DFT (PBEsol) run on In3 Pt2, (0001)-oriented film, roughly 11 Å in thickness, outermost In sites occupied by Zn finished: average nearest-neighbor distance = 2.652 Å, out-of-plane distance between the outermost atoms = 8.785 Å, separation between a replacement atom and the closest atom in the rest of the thin film = 2.588 Å
DFT (PBEsol) run on C3 Ge6 Si5 [Cm, monoclinic], neutral silicon vacancy (site 5 of 5), 28-atom cell, chemical potentials of the pure elements finished: defect formation energy = 1.46 eV
hybrid DFT (HSE06) run on Co1 Mo3 Ni2 Si3 [Imm2, orthorhombic] finished: DOS within ~0.2 eV of EF = 0.439 states/eV per atom
DFT (LDA) run on Al4 C3 N1 Ti8 [P2/m, monoclinic], neutral aluminum vacancy (site 2 of 2), 32-atom supercell finished: DOS within ~0.4 eV of EF = 0.532 states/eV per atom
DFT (r2SCAN) run on Pt1 V7(100) slab [I4/mmm, tetragonal], 4.2 Å thick film finished: workfunction = 4.63 eV
PET-OMAD-S (machine-learned potential) run on ordered Zr₀.₅Ti₁.₅Ge [Fmm2, orthorhombic] finished: B0 = 121 GPa
r²SCAN+D3(BJ) run on Ga2 S2 Te1 [I4₁md, tetragonal], beryllium atom occupying a gallium lattice site, site fraction 1/16 (remark: doubtful: it includes the strain energy of another functional's geometry) finished: energy of substitution = 0.76 eV
HISS run on Nb1 Ta5 [R3̄m, rhombohedral] finished: B0 = 211 GPa
DFT (r2SCAN) run on Rh4Cu [I4/m], (110) surface, 4.2 Å film finished: E_surf = 2.76 J m⁻²
DFT (LDA) run on BeCu [Pm-3m], (110) surface, 3.8 Å film finished: workfunction = 5.16 eV
MACE-MPA-0 (machine-learned potential) run on C5 Ta2 Zr4 [C2/m, monoclinic] finished: B0 = 231 GPa
HISS run on Hf3 Pt1 Se8 [C2/m, monoclinic] finished: calculated minimum direct band gap = 1.414 eV, directionally averaged hole effective mass (harmonic mean) = 0.328 m0
WC run on chalcopyrite ZnSnP2 [I-42d], Mo substituting for Sn, 1 in 10 finished: calculated widest DOS gap near the Fermi level EF = 0.243 eV, calculated energy gap between occupied and unoccupied states = 0.243 eV; vs experiment: undoped ZnSnP2 (chalcopyrite, I-42d): band gap 1.66 eV (at Γ)
rMS-RPBEl run on Al1 Nb1 Ru2 [Fm3̄m, cubic], vanadium atom occupying an aluminum lattice site, site fraction 1/8 finished: DOS within ~0.4 eV of EF = 0.142 states/eV per atom, electron spin polarization in an energy window around EF = 33.83 %, net spin magnetisation per cell = 1.692 μB, largest on-site spin moment = 1.337 μB
r²SCAN+SOC run on AgSbS₂ (silver antimony sulfide) [Pnma, orthorhombic] finished: me* = 0.39 m0
DFT (PBEsol) run on In2Ga2AlAs5 [I-4m2], (100) surface, 6.2 Å film finished: electron affinity (EA) = 4.85 eV
hybrid DFT (HSE06) run on Cu2 Ru1 Ta1(100) slab [I4/mmm, tetragonal], 3.6 Å thick film finished: workfunction = 4.20 eV
DFT (r2SCAN) run on Ag1 Au4 Ge3 La2 [P4̄m2, tetragonal], neutral germanium antisite on the gold site (site 2 of 3), 30-atom supercell finished: mean outward displacement of first-shell atoms from the defect site = 0.033 Å, maximum host-atom displacement = 0.141 Å
DFT (r2SCAN) run on Au1 Mg3 N1 [Pm3̄m, cubic], neutral gold antisite on the magnesium site, 40-atom cell, chemical potentials of the pure elements (remark: doubtful) finished: defect formation energy = 1.56 eV
DFT (r2SCAN) run on Au2 Cu3 Pt1 [C2/m, monoclinic], neutral interstitial oxygen, 36-atom supercell finished: DOS within ~0.4 eV of EF = 0.320 states/eV per atom
DFT (r2SCAN) run on Fe1 La1 P2 Ru1 [I4̄m2, tetragonal], zirconium atom occupying a lanthanum lattice site, site fraction 1/5 finished: length of lattice vector a = 3.916 Å, c lattice constant = 10.55 Å, ⟨d⟩ from the doped site to its 16 NNs = 3.186 Å, change in cell volume per atom = -4.239 %
Stillinger-Weber (force field) run on ordered Zn₀.₅Cd₀.₂₅Hg₀.₂₅Te₀.₇₅Se₀.₂₅ [Cm, monoclinic] finished: VRH shear modulus G = 20.90 GPa, VRH Young's modulus = 55.38 GPa, maximum phonon frequency at Γ (simulation cell) = 292.3 cm^-1, ΔE_mix vs. I4̄2m Zn₂CdHgSe₄ and I4̄2m Zn₂CdHgTe₄ = 5.929 meV per atom, νH = 0.325, speed of sound (longitudinal, polycrystalline) = 3.551 km/s
rVV10 run on Hf1 Pt2 S6 [R3̄, rhombohedral], 2D sheet, 3 layers thick finished: electron affinity (EA) = 4.97 eV
DFT (r2SCAN) run on C5 Cr2 Hf2 W1 [R3̄m, rhombohedral] finished: DOS within ~0.4 eV of EF = 0.304 states/eV per atom, electron spin polarization in an energy window around EF = 36.93 %, largest on-site spin moment = 2.264 μB